Compound & Method & Remark & Formation energy (against CH4(g) and H2(g)) [eV] \\
\hline
CH3CH2CH2 adsorbed on Mo(110) & optB88-vdW//rev-vdW-DF2 & the same calculation in rev-vdW-DF2 missed its lab check & 0.97 \\
CHC on Ru(0001) & r2SCAN+rVV10//rev-vdW-DF2 & the same calculation in rev-vdW-DF2 missed its lab check & 1.99 \\